Simulation summary

L12 ZrPt<sub>3</sub> (space group No. 221) (temperature: 1600) was studied in PET-MAD, by classical dynamics, where its mean CLTE, 300 K to 1600 K (MD, universal potential) equals 12.6 10⁻⁶/K.

MnP-type IrSi (temperature: 1600) was studied in PET-MAD, by classical dynamics, where its mean CLTE, 300 K to 1600 K (MD, universal potential) equals 8.5 10⁻⁶/K.

Within PET-OMat, by classical dynamics, CeScSi (space group I4/mmm) (temperature: 1600) is found to have a mean CLTE, 300 K to 1600 K (MD, universal potential) of 12.9 10⁻⁶/K.

MgHf<sub>5</sub>N<sub>6</sub> (space group No. 12) (temperature: 1600) was studied in PET-MAD, by classical dynamics, where its mean CLTE, 300 K to 1600 K (MD, universal potential) equals 8.8 10⁻⁶/K.

tau4-FeAl<sub>3</sub>Si<sub>2</sub> (space group No. 60) (temperature: 1600) was studied in PET-MAD, by classical dynamics, where its mean CLTE, 300 K to 1600 K (MD, universal potential) equals 14.4 10⁻⁶/K.

Hf<sub>3</sub>MoC<sub>4</sub> (space group No. 166) (temperature: 1600) was studied in PET-MAD, by classical dynamics, where its mean CLTE, 300 K to 1600 K (MD, universal potential) equals 8.4 10⁻⁶/K.